| formula | symmetry | case | functional | cell volume per atom [Å³/atom] |
|---|---|---|---|---|
| O3PbPd2 | No. 65 | at 4 GPa | PET-MAD-S 1.6 (machine-learned potential) | 14.0 |